Simulation summary

Compound & Space group & System & Functional & Remark & Result & lab value \\
\hline
Cs$_3$KSc$_2$In$_2$O$_8$ & C2/m & - & HSE06 & - & enthalpy of mixing ΔH$_{mix}$ from the P2/m end members K$_2$ScInO$_4$ and Cs$_2$ScInO$_4$ 14.51 meV per atom & - \\
(101)-oriented CoAuSn$_4$ surface & P4/mmm & 11.1 Å thick film & PET-OMat-S (machine-learned potential) & - & γ$_{surf}$ 0.40 J/m^2 & - \\
B-type scandium(III) oxide & - & vanadium substitutional on Sc (site 3 of 3), 1-in-12 replacement & r2SCAN & doubtful: two programs disagree under PBEsol & largest atomic spin magnetic moment 1.808 Bohr magnetons & - \\
(11$\bar{2}$0)-oriented ordered AlP$_{0.5}$As$_{0.5}$ surface & R$\bar{3}$m & 7.2 Å thick film & PBEsol & - & electronic DOS in a window of about ±0.2 eV centered on the Fermi energy 0.135 states/eV per atom & - \\
(100)-oriented Ca$_2$Pt$_2$Pd$_2$P$_3$ surface & I$\bar{4}$m2 & 4.1 Å thick film & PBEsol & - & γ$_{surf}$ 1.33 J/m^2 & - \\
Cs$_2$AgCuBr$_6$ & I4/mmm & Ba$_\text{Cs}$, 12.5% Ba-doped & r2SCAN & - & largest atomic spin magnetic moment 0.169 Bohr magnetons & - \\
1T-HfTe2 & P-3m1 & As substituting for Te, 1 in 18 & r²SCAN+D3(BJ) & - & electronic DOS in a window of about ±0.4 eV centered on the Fermi energy 0.182 states/eV per atom & - \\
ZnCuSn$_2$O$_6$ & R3 & - & r²SCAN+SOC & - & electronic DOS in a window of about ±0.4 eV centered on the Fermi energy 0.260 states/eV per atom; largest atomic spin magnetic moment 0.669 Bohr magnetons; magnitude of the largest atomic orbital magnetic moment 0.078 Bohr magnetons & - \\
Ti3Rh2Pt2 & C2/m & (001) surface, 18.8 Å film & r2SCAN & - & mean distance to the closest neighbouring atom 2.552 Å; vertical distance between the film's topmost and bottommost nuclei 17.50 Å; min. internuclear distance 2.410 Å & - \\
Cs3Li2Br5 & Cm & Se substituting for Br (3-fold site), 1 in 15 & r²SCAN+D4 & - & calculated maximum bandgap in the neighbourhood of the Fermi energy 3.255 eV; calculated gap between the highest occupied and lowest unoccupied levels 0.934 eV & - \\
(010)-oriented KTl$_2$Br$_3$ surface & Immm & 16.4 Å thick film & mBEEF & doubtful: it includes the strain energy of another functional's geometry & γ$_{surf}$ 0.11 J/m^2 & - \\
(11$\bar{2}$0)-oriented ordered Mg$_{0.5}$Cd$_{0.5}$S surface & R3m & 8.1 Å thick film & HSE06 & - & mean distance to the closest neighbouring atom 2.425 Å; vertical distance between the film's topmost and bottommost nuclei 6.595 Å; min. internuclear distance 2.357 Å & - \\
(110)-oriented CaLaS$_2$ surface & P4/mmm & 17.2 Å thick film & WC & - & electron work function 2.18 eV & - \\
K$_2$MgZrSe$_3$S & Pm & - & PBEsol & - & E$_f$ -1.37 eV atom⁻¹ & - \\
Au$_5$Ag & Cmmm & Mg$_\text{Ag}$, 1-in-6 replacement & PBEsol & doubtful & energy of substitution -1.46 eV & - \\
indium monobismuthide & P4/nmm & - & TM & - & electronic DOS in a window of about ±0.4 eV centered on the Fermi energy 0.344 states/eV per atom & - \\
delafossite AgInO2 & R-3m & Mn substituting for In, 1 in 7 & HSE06 & doubtful & calculated maximum bandgap in the neighbourhood of the Fermi energy 1.547 eV & undoped AgInO2 (R-3m): band gap 2.0 eV \\
YbNiAl & P-62m & (10-10) surface, 11.4 Å film & r2SCAN & - & mean distance to the closest neighbouring atom 2.612 Å; vertical distance between the film's topmost and bottommost nuclei 10.77 Å; min. internuclear distance 2.461 Å & - \\
Hf3TaFe4 & P4/mmm & (110) surface, 6.5 Å film & PBEsol & - & γ$_{surf}$ 2.51 J/m^2 & - \\
HfPdAgAl & F$\bar{4}$3m & Sn$_\text{Al}$, 1-in-8 replacement & r²SCAN+SOC & doubtful: it includes the strain energy of another functional's geometry & energy of substitution 0.44 eV & - \\
(001)-oriented FeCo$_4$Ni$_4$ surface & I4/mmm & 5.2 Å thick film & PBEsol+SOC & doubtful: it includes the strain energy of another functional's geometry & γ$_{surf}$ 2.84 J/m^2 & - \\
AgAu$_5$Cu$_{10}$ & Immm & - & GAM & - & cell volume per atom 15.0 A^3/atom & - \\
Si$_6$C$_5$Ge & C222 & P$_\text{C}$ (site 3 of 3), 1-in-20 replacement & r2SCAN & - & a-axis lattice constant 4.579 Å; lattice parameter b 13.80 Å; lattice parameter c 4.579 Å; average of the 4 shortest interatomic distances from the doping site 2.213 Å; per-atom volume change ΔV/V$_0$ 2.226 % & - \\
Ta$_3$Cr$_8$Ga & P3m1 & - & PBEsol & - & electronic DOS in a window of about ±0.4 eV centered on the Fermi energy 0.810 states/eV per atom & - \\
Ta$_4$NiAl & P4/mcc & neutral He$_\text{i}$, cell size N$_{atoms}$ = 24 & r2SCAN & - & maximum displacement of a host atom from its unrelaxed position 0.184 Å & - \\
Mn$_2$CoAl & F$\bar{4}$3m & Sb$_\text{Al}$, 25% Sb-doped & r2SCAN & - & total spin magnetic moment of the cell 34 Bohr magnetons; largest atomic spin magnetic moment 3.746 Bohr magnetons & - \\
Ti3InS6 & R-3 & - & r²SCAN+D3(BJ) & doubtful: it relaxed to a cell whose proportions differ from the given one's by over 8% & electronic DOS in a window of about ±0.4 eV centered on the Fermi energy 0.466 states/eV per atom & - \\
Co6Pd2FeNi & Amm2 & - & HSE06 & - & calculated bandgap 0.00 eV & - \\
In$_5$AlAs$_4$Sb$_2$ & P1 & neutral Al$_\text{As}$ (site 2 of 4), 24-atom supercell, elemental reference states & PBEsol & - & E$_f$ 2.10 eV & - \\
HfNb$_2$IrO$_8$ & Cmmm & - & optB88-vdW & - & electronic DOS in a window of about ±0.4 eV centered on the Fermi energy 0.146 states/eV per atom & - \\
Ru2Ni5Ge2Si2 & P3m1 & neutral Ni vacancy (next to 3 Ge, 5 Ni, 3 Ru and 3 Si), 33-atom cell, from the pure elements & AM05 & doubtful: it includes the strain energy of another functional's geometry & E$_f$ 1.45 eV & - \\
(101)-oriented TiW$_2$ surface & I4/mmm & 11.9 Å thick film & HSE06 & - & calculated bandgap 0.00 eV & - \\